DFT results

We ran a dielectric-dependent hybrid+SOC on La₀.₅Bi₀.₅Al₀.₅Sc₀.₅O₃/YScO₃ on KTaO₃(001) and found that its VBO (La₀.₅Bi₀.₅Al₀.₅Sc₀.₅O₃ − YScO₃) is 0.650 eV, its calculated band gap E_g of La₀.₅Bi₀.₅Al₀.₅Sc₀.₅O₃ is 3.94 eV and its calculated band gap E_g of YScO₃ is 6.53 eV.